Computed values

Crystal; Symmetry; System; Method; Change in cell volume [%]
GaAlBN3; P3m1; at 6 GPa; GGA-PBE; -2.666